First-principles data

Within r2SCAN on HSE06 geometries, an Al-for-Si substitution paired with a F-for-O substitution (AlSi–FO) in zircon-type HfSiO₄ (charge -1, spin 1/2, about Cs symmetry, nucleus: Si with 4 O at 1.60 to 1.63 Å, 3.64 Å from the atom with the most spin, mean of 2 alike) (remark: this charge is never the stable one; the isotropic part lacks core polarization) is found to have an isotropic ²⁹Si hyperfine coupling a of -1.83 MHz and an axial ²⁹Si hyperfine coupling b (A∥ = a + 2b) of -1.10 MHz. A Zn atom (bonded to 4 O and 1 H; to 5 O without the defect; 1.93 Å from the defect) at an O vacancy holding two H (charge 0; as two H on metals; the missing O was bonded to 2 In and 2 Zn; nearest metals In at 2.1 Å, Zn at 2.2 Å, Zn at 2.4 Å, In at 2.8 Å and Zn at 3.0 Å) in non-crystalline In-Zn oxide of metal composition In:Zn = 1:2 was studied in HSE06 on r2SCAN geometries (remark: such values missed their lab check; a learned potential made the glass; includes a lasting rearrangement of the glass), where its quadrupole coupling C_Q of ⁶⁷Zn equals 10.0 MHz. The band of the antisymmetric Si-C stretch of CH3 bonded to Si (mixed with the rock of CH3 bonded to Si; one mode per cell) at the reacting site after the step SiMe3* → SiMe2* + Me* (earlier: SiMe3(NMe2) dissociates at its bond to NMe2) on adsorbate-free Ir(111) (1.0 nm² cell) was studied in rev-vdW-DF2 (remark: not checked against measurements; the product may have lower forms), where its infrared intensity (per cell, field normal to the surface) equals 0.4 km/mol. Within GGA-PBEsol, Y-V co-doped m-HfO₂ (P21/c), 9.38 cat% Y and 9.38 cat% V (stress-free, one quasi-random Hf26Y3V3O64 cell) is found to have a mean static permittivity (at fixed strain) of 22.7, a lowest principal static permittivity (at fixed strain) of 17.8, a middle principal static permittivity (at fixed strain) of 24.1 and a highest principal static permittivity (at fixed strain) of 26.3.